Calculated properties

Task: estimate the r2SCAN result for P substituting for As in Pd4Cu3As in I4/mmm (1 in 4).
Answer: substitution energy -0.11 eV

Task: estimate the rev-vdW-DF2 result for the (11-20) surface of Ti3MoC4 in R-3m (4.6 Å film).
Answer: mean density of states in a window of roughly ±0.2 eV centred on E_F 0.523 states/eV per atom

Q: What does PBEsol give for a (100) slab of tetragonal K2LiScCl6 in I4/m (film thickness 13.8 Å)?
A: The VBM depth below vacuum is 6.95 eV.

Q: What does r2SCAN give for Al on the Pb site (site 1 of 2) in monoclinic MgPb2SnTe4 in P2/m (1-in-8 replacement) (remark: doubtful)?
A: The total magnetic moment per cell is 0.333 μ_B and the maximum site-projected spin moment is 0.092 μ_B.

Task: estimate the rSCAN result for a neutral Ru-on-Zr antisite (site 3 of 3) in orthorhombic Zr5Ru6Al in Immm (24-atom supercell).
Answer: mean density of states in a window of roughly ±0.4 eV centred on E_F 0.466 states/eV per atom

Q: What does vdW-DF give for a (110) slab of antifluorite Li2S (film thickness 4.0 Å)?
A: The electron affinity (EA) is 1.52 eV.

Q: What does SevenNet-0+D3(BJ) (machine-learned potential) give for La on the Zr site (site 2 of 2) in trigonal ZrSnS3Se in P3m1 (1-in-6 replacement)?
A: The substitution energy is -0.19 eV.

Q: What does vdW-DF-C09 give for a neutral Te-on-In antisite in a sheet of AuInTe2 (32-atom supercell)?
A: The VBM depth below vacuum is 4.70 eV.

Q: What does PBEsol give for Y on the La site in hexagonal LaAuSi in P-6m2 (1-in-8 replacement)?
A: The substitution energy is 0.06 eV.

Q: What does MS0 give for the (11-20) surface of NaHgF3 in R3c (11.7 Å film)?
A: The VBM depth below vacuum is 7.22 eV.

Task: estimate the HSE06 result for monoclinic BAl4PSb4 in Cm (remark: doubtful).
Answer: computed E_gap 0.34 eV

Q: What does LDA give for As substituting for Zn in Cu2ZnSiSe4 in Pmn21 (1 in 4)?
A: The computed ε(lowest unoccupied) − ε(highest occupied) is 0.086 eV.

Q: What does r2SCAN give for a (110) slab of cubic K2YO6I in Fm-3m (film thickness 11.6 Å)?
A: The electron affinity (EA) is 3.46 eV.

Task: estimate the PET-OMat-S (machine-learned potential) result for monoclinic Ca3ScNBiSb in C2/c.
Answer: Voigt–Reuss–Hill shear modulus 33.30 GPa, VRH Young's modulus 82.69 GPa, highest Gamma-point phonon wavenumber of the calculated cell 468.2 cm⁻¹, ΔE_mix vs. Immm Ca3ScNSb2 and Immm Ca3ScNBi2 1.588 meV atom⁻¹, ν (Hill average) 0.241 and polycrystalline P-wave velocity 4.496 km/s

Task: estimate the r2SCAN+SOC result for a (110) slab of orthorhombic Ti2GaGe3 in Amm2 (film thickness 7.7 Å).
Answer: mean density of states in a window of roughly ±0.2 eV centred on E_F 0.493 states/eV per atom

Task: estimate the TM result for a neutral Sr-on-Hf antisite in SrHfO3 in R-3c (40-atom cell).
Answer: total magnetic moment per cell 2 μ_B and maximum site-projected spin moment 0.203 μ_B

Q: What does r2SCAN give for the (110) surface of ScNbCo2Sb2 in Pmn21 (11.3 Å film)?
A: The computed E_gap is 0.18 eV.

Task: estimate the HSE06 result for the (100) surface of IrGe in Pnma (11.1 Å film) (remark: doubtful).
Answer: mean density of states in a window of roughly ±0.2 eV centred on E_F 0.368 states/eV per atom

Task: estimate the HSE06 result for Pb substituting for Al in Ta2AlC MAX phase in P63/mmc (1 in 8).
Answer: mean density of states in a window of roughly ±0.4 eV centred on E_F 0.278 states/eV per atom

Q: What does PET-OMAD-S (machine-learned potential) give for Y5HfN6 in C2/m (remark: without LO-TO splitting)?
A: The highest optical phonon frequency at Γ is 582 cm⁻¹.

Q: What does r2SCAN+D3(BJ) give for a neutral Mo-on-Ti antisite in orthorhombic TiMo3S6Se2 in Pmm2 (48-atom supercell)?
A: The mean outward displacement of first-shell atoms from the defect site is -0.011 Å and the largest atomic shift in the host crystal is 0.085 Å.

Task: estimate the LDA result for Sn3PbSe2Te2 in Fmm2 (remark: doubtful: it includes the strain energy of another functional's geometry).
Answer: ΔE_mix vs. Pmm2 Pb2SeTe and Pmm2 Sn2SeTe 6.771 meV atom⁻¹

Task: estimate the rev-vdW-DF2 result for a (110) slab of tetragonal RuPt4Pd in P4/mmm (film thickness 7.7 Å).
Answer: work function φ 5.71 eV

Q: What does SevenNet-0 (machine-learned potential) give for tetragonal ZrMn2B2 in I4/mmm?
A: The Voigt–Reuss–Hill shear modulus is 81.25 GPa, the VRH Young's modulus is 221.8 GPa, the c11 is 331.3 GPa, the c12 is 278.4 GPa, the c13 is 199.5 GPa and the c33 is 450.2 GPa.

Task: estimate the PBEsol result for the (010) surface of CeSi in Pnma (5.8 Å film).
Answer: work function φ 3.24 eV

Task: estimate the r2SCAN result for orthorhombic Ba2AuAs in Immm.
Answer: computed E_gap 0.83 eV

Q: What does r2SCAN+SOC give for Ag substituting for Pd in ScPdP in P31m (1 in 9) (remark: doubtful: the average over energy may be far from the value at the Fermi level itself, and can even change the other way)?
A: The mean density of states in a window of roughly ±0.4 eV centred on E_F is 0.198 states/eV per atom.

Q: What does r2SCAN give for a (11-20) slab of rhombohedral ordered SrMg0.5Zn0.5 in R3m (film thickness 7.1 Å)?
A: The surface energy per unit area is 0.53 J m-2.

Q: What does PET-OMat-S (machine-learned potential) give for tetragonal Zr4CuGa in P4/mcc?
A: The volume per atom is 19.8 A^3/atom.

Task: estimate the r2SCAN+rVV10 result for orthorhombic Mg5Zr2Ta2 in Immm (remark: doubtful: it includes the strain energy of another functional's geometry).
Answer: ΔE_mix vs. I4/mmm Mg5Zr4 and I4/mmm Mg5Ta4 28.50 meV atom⁻¹

Q: What does r2SCAN give for the (10-10) surface of MgIr2 in P63/mmc (13.4 Å film)?
A: The mean nearest-neighbour distance is 2.654 Å, the film thickness measured between the outermost atomic centers is 12.02 Å and the closest atom–atom distance is 2.430 Å.

Q: What does LDA give for W on the Cr site in tetragonal Hf2CrSi2 in P4/mbm (1-in-6 replacement) (remark: doubtful: it includes the strain energy of another functional's geometry)?
A: The substitution energy is -0.40 eV.